First-principles data

Crystal	Space group	Case	Method	Remark	Result	observed
Fe3Co4Si	Im-3m	(110) surface	r2SCAN meta-GGA	-	surface formation energy 2.52 J/m^2	-
trigonal Al14As3P11	P3, trigonal	substitutional silicon on the phosphorus site	the study of a defect (r2SCAN+rVV10, against HSE06's band edges, with one trapped carrier's self-interaction removed)	-	ΔEf of the defect at midgap under optimal growth conditions for its formation 0.95 eV	-
monoclinic SeO2	P21, monoclinic	-	r2SCAN+rVV10	-	formation enthalpy -0.71 eV per atom	SeO2 (P42/mbc): formation enthalpy = -225.4 kJ/mol (298 K)
monoclinic Zn15Sn8GeO32	C2/m, monoclinic	-	r2SCANh	-	mean atomic volume 11.6 Å³ per atom	-
rhombohedral Sr2Ag2SeSF2	R3m, rhombohedral	-	DD-RSH-CAM with spin-orbit coupling	-	computed energy gap 2.94 eV	-
hexagonal LaAl3C3	P63/mmc, hexagonal	-	r2SCAN+rVV10	-	mean atomic volume 13.4 Å³ per atom	-
Zn16Sn15TeO48	R3	substrate: SiC(0001)	r2SCAN meta-GGA	-	smallest commensurate supercell area on 4H-SiC(0001) with strain ≤ 2% 98 Å²	-
tetragonal Mn5Ga2Ge(201) surface	P4/mmm, tetragonal	slab: large	RPBE	relaxed again into space group P4mm	DFT-RPBE adsorption energy E_ads of H -0.65 eV; DFT-RPBE adsorption energy E_ads of N -1.02 eV; DFT-RPBE ΔΔE_ads(H − N) 0.37 eV	-